Calculated properties

At the hybrid DFT (HSE06) level, iridium incorporated on the rhodium sublattice (site 3 of 3) in Y4Rh3Pd (No. 123) (sublattice concentration 1/12) shows a DOS within ~0.4 eV of E_F of 0.426 states/eV per atom.
According to DFT (r2SCAN), a Ti2CrRh(110) slab (No. 123) (6.4 Å thick) has a DOS within ~0.2 eV of E_F of 0.774 states/eV per atom, a spin polarization around the Fermi energy of -51.21 % and a highest spin moment of any atom of 3.151 μ_B.
At the mBEEF level, neutral antisite sulfur on the mercury sublattice in Cd4Hg2S5Te (No. 21) (24-atom cell, μ_i = μ_i(pure element)) (remark: doubtful: it includes the strain energy of another functional's geometry) shows a formation energy of 2.22 eV.
At the HSEsol level, a MnFe3Co2(010) slab (No. 65) (11.9 Å thick) shows a DOS within ~0.2 eV of E_F of 0.275 states/eV per atom, a spin polarization around the Fermi energy of -23.77 % and a highest spin moment of any atom of 3.655 μ_B.